Computed values

Within r²SCAN+rVV10 with PBEsol's Born charges and ε∞, Zr-substituted anatase TiO$_{2}$ (1 Zr on Ti sites per 8 formula units) ((101) film at +2% biaxial strain, space group P1, the ideal anatase cell's axes, single domain at 0 K and fixed strain) (remark: this method missed its lab check; the cell is polar, so this may be a frozen ferroelectric's response) is found to have a relative permittivity normal to the film between −1 and +1 MV/cm of 53.4, an out-of-plane induced polarization at 1 MV/cm (stiffer sense) of 4.52 μC/cm2 and an electrostatic energy density stored at 1 MV/cm in the dielectrically stiffer direction along the film normal of 2.22 J/cm³.

the Ruddlesden–Popper (RP) compound Ba$_{3}$Ti$_{2}$O$_{7}$ (coherent (001) film at -2% biaxial strain, one I4/mmm domain, ideal R-P cell axes chosen so that a ≤ b, 0 K, strain held constant) was studied in r²SCAN+rVV10 with PBEsol's Born charges and ε∞ (remark: this method missed its lab check), where its relative permittivity normal to the film between −1 and +1 MV/cm equals 34.9, its change in out-of-plane polarization from 0 to 1 MV/cm equals 3.00 μC/cm2 and its energy-storage density W at 1 MV/cm normal to the film equals 1.50 J/cm³.

Within r²SCAN+rVV10 with PBEsol's Born charges and ε∞, B1 MgO with 3 substitutional Be on the Mg sublattice per 16-formula-unit supercell (single SQS cell clamped at its stress-free shape and volume, P1 space group, pseudocubic setting with a ≤ b ≤ c, one domain, T = 0 K) (remark: not checked against measurements; r2SCAN+rVV10 misses the rise in permittivity seen in real (Be,Mg)O films) is found to have a large-signal permittivity along b over ±1 MV/cm of 10.2, an induced dipole moment per unit volume along b at 1 MV/cm (dielectrically stiffer sense) of 0.81 μC/cm2, an energy stored per unit volume in a 1 MV/cm field along the stiffer of the ±b directions of 0.40 J/cm³, an induced polarisation along the b axis at 1 MV/cm (softer polarity) of 0.81 μC/cm2 and a dielectric energy density at 1 MV/cm applied in the more easily polarised sense of the b axis of 0.41 J/cm³.

Within r²SCAN+rVV10 with PBEsol's Born charges and ε∞, the perovskite modification of BaTiO$_{3}$ ((001) film clamped to the lattice of SrRuO3, space group P4mm, pseudocubic axes a ≤ b, single domain at 0 K and fixed strain) (remark: this method missed its lab check; the cell is polar, so this may be a frozen ferroelectric's response) is found to have a relative permittivity normal to the film between −1 and +1 MV/cm of 20.1, an out-of-plane induced polarization at 1 MV/cm (stiffer sense) of 1.69 μC/cm2 and an electrostatic energy density stored at 1 MV/cm in the dielectrically stiffer direction along the film normal of 0.83 J/cm³.

Within r²SCAN+rVV10 with PBEsol's Born charges and ε∞, a rutile TiO$_{2}$ supercell (8 formula units) containing 1 oxygen vacancy and 2 Ga substituting for Ti (coherent (101) epitaxy on IrO$_{2}$, most stable of the configurations tested, P1, ideal rutile setting, single-domain state at 0 K, strain held fixed) (remark: this method missed its lab check; for one orientation of the dopants; undoped rutile TiO2 comes out much too soft) is found to have a relative permittivity normal to the film between −1 and +1 MV/cm of 75.5, an out-of-plane induced polarization at 1 MV/cm (stiffer sense) of 6.15 μC/cm2 and an electrostatic energy density stored at 1 MV/cm in the dielectrically stiffer direction along the film normal of 3.01 J/cm³.

rutile TiO2 ((001) film at +0.5% biaxial strain, space group P42/mnm, the ideal rutile cell's axes a ≤ b, single domain at 0 K and fixed strain) was studied in LDA (remark: the same calculation in r2SCAN+rVV10 missed its lab check; undoped rutile TiO2 comes out much too soft), where its relative permittivity normal to the film between −1 and +1 MV/cm equals 298, its change in out-of-plane polarization from 0 to 1 MV/cm equals 26.33 μC/cm2 and its energy-storage density W at 1 MV/cm normal to the film equals 11.36 J/cm³.

TiO$_{2}$:Sb,N (rutile, 2 Sb_Ti + 2 N_O in 8 f.u.) (most stable arrangement identified, unstressed, Imm2 (No. 44), ideal rutile frame with a ≤ b, mechanically clamped monodomain at 0 K) was studied in LDA (remark: the same calculation in r2SCAN+rVV10 missed its lab check; functionals disagree on whether it's polar; the cell is polar, so this may be a frozen ferroelectric's response; undoped rutile TiO2 comes out much too soft), where its large-signal permittivity along b over ±1 MV/cm equals 134, its change in polarization along b on applying 1 MV/cm equals 11.82 μC/cm2 and its charged energy density for a b-axis field of 1 MV/cm equals 5.03 J/cm³.

Within GGA-PBEsol, B1 MgO with 2 substitutional Be on the Mg sublattice per 16-formula-unit supercell (one quasi-random cell, (111) film clamped to the lattice of VN, space group P1, pseudocubic axes a ≤ b ≤ c, single domain at 0 K and fixed strain) (remark: not checked against measurements; r2SCAN+rVV10 misses the rise in permittivity seen in real (Be,Mg)O films) is found to have a relative permittivity normal to the film between −1 and +1 MV/cm of 9.97, an out-of-plane induced polarization at 1 MV/cm (stiffer sense) of 0.79 μC/cm2 and an electrostatic energy density stored at 1 MV/cm in the dielectrically stiffer direction along the film normal of 0.40 J/cm³.

Within r²SCAN+rVV10 with PBEsol's Born charges and ε∞, anatase TiO2 ((001) film strained 50% of the way to the lattice of SrVO3, space group I41/amd, the ideal anatase cell's axes a ≤ b, single domain at 0 K and fixed strain) (remark: this method missed its lab check) is found to have a relative permittivity normal to the film between −1 and +1 MV/cm of 27.6, a change in out-of-plane polarization from 0 to 1 MV/cm of 2.35 μC/cm2 and an energy-storage density W at 1 MV/cm normal to the film of 1.18 J/cm³.

Within r²SCAN+rVV10 with PBEsol's Born charges and ε∞, B1 MgO with 2 substitutional Be on the Mg sublattice per 16-formula-unit supercell (one quasi-random cell, stress-free, space group Cm, pseudocubic axes a ≤ b ≤ c, single domain at 0 K and fixed strain) (remark: not checked against measurements; r2SCAN+rVV10 misses the rise in permittivity seen in real (Be,Mg)O films) is found to have a relative permittivity ε$_{r}$ in the c direction from the D–E chord between ±1 MV/cm of 10.2, a change in c-axis polarization from 0 to 1 MV/cm of 0.82 μC/cm2 and an energy stored per unit volume in a 1 MV/cm field parallel to c of 0.41 J/cm³.

Within r²SCAN+rVV10 with PBEsol's Born charges and ε∞, a rutile TiO$_{2}$ supercell (8 formula units) containing 1 oxygen vacancy and 2 La substituting for Ti (most stable arrangement found, (001)-oriented film, +2% in-plane biaxial strain, P1 symmetry, axes of the ideal rutile cell, a ≤ b, monodomain, clamped-cell response at 0 K) (remark: this method missed its lab check; the rutile cell is partly reconstructed; undoped rutile TiO2 comes out much too soft) is found to have a relative permittivity normal to the film between −1 and +1 MV/cm of 29.4, an out-of-plane induced polarization at 1 MV/cm (stiffer sense) of 2.43 μC/cm2 and an electrostatic energy density stored at 1 MV/cm in the dielectrically stiffer direction along the film normal of 1.20 J/cm³.

Within r²SCAN+rVV10 with PBEsol's Born charges and ε∞, germanium-alloyed rutile TiO$_{2}$ containing 1 Ge in place of Ti per 8 formula units ((110) film clamped to the lattice of SnO2, space group P1, the ideal rutile cell's axes a ≤ b, single domain at 0 K and fixed strain) (remark: this method missed its lab check; for one orientation of the dopants; the cell is polar, so this may be a frozen ferroelectric's response; undoped rutile TiO2 comes out much too soft) is found to have a relative permittivity normal to the film between −1 and +1 MV/cm of 68.2, an out-of-plane induced polarization at 1 MV/cm (stiffer sense) of 5.50 μC/cm2 and an electrostatic energy density stored at 1 MV/cm in the dielectrically stiffer direction along the film normal of 2.71 J/cm³.

Within r²SCAN+rVV10 with PBEsol's Born charges and ε∞, the perovskite modification of SrZrO$_{3}$ (epitaxial (001) film, in-plane biaxial strain of +1%, orthorhombic Pnma, pseudocubic a ≤ b, monodomain, 0 K, strain held fixed) (remark: not checked against measurements) is found to have a relative permittivity normal to the film between −1 and +1 MV/cm of 33.6, a change in out-of-plane polarization from 0 to 1 MV/cm of 2.89 μC/cm2 and an energy-storage density W at 1 MV/cm normal to the film of 1.45 J/cm³.

anatase TiO2 with 4 In for Ti and 4 Ta for Ti in 8 formula units (lowest arrangement found, stress-free, space group P2/c, the ideal anatase cell's axes a ≤ b, single domain at 0 K and fixed strain) was studied in GGA-PBEsol (remark: the same calculation in r2SCAN+rVV10 missed its lab check), where its large-signal permittivity along b over ±1 MV/cm equals 12.7, its change in polarization along b on applying 1 MV/cm equals 1.03 μC/cm2 and its charged energy density for a b-axis field of 1 MV/cm equals 0.52 J/cm³.

Within GGA-PBEsol, the perovskite modification of SrTiO$_{3}$ (single-domain I4cm film, (001) orientation, biaxial strain of -1%, a ≤ b in pseudocubic notation, fixed cell at 0 K) (remark: the same calculation in r2SCAN+rVV10 missed its lab check; functionals disagree on how polar it is; seems to include a switch that may be irreversible; the cell is polar, so this may be a frozen ferroelectric's response; omits the quantum motion that keeps real SrTiO3 non-polar) is found to have a relative permittivity normal to the film between −1 and +1 MV/cm of 281, an out-of-plane induced polarization at 1 MV/cm (stiffer sense) of 6.39 μC/cm2 and an electrostatic energy density stored at 1 MV/cm in the dielectrically stiffer direction along the film normal of 2.89 J/cm³.

the Ruddlesden–Popper (RP) compound Sr$_{2}$TiO$_{4}$ (stress-free, space group I4/mmm, the ideal Ruddlesden-Popper cell's axes a ≤ b, single domain at 0 K and fixed strain) was studied in GGA-PBEsol (remark: the same calculation in r2SCAN+rVV10 missed its lab check), where its large-signal permittivity along b over ±1 MV/cm equals 82.1, its change in polarization along b on applying 1 MV/cm equals 7.18 μC/cm2 and its charged energy density for a b-axis field of 1 MV/cm equals 3.47 J/cm³.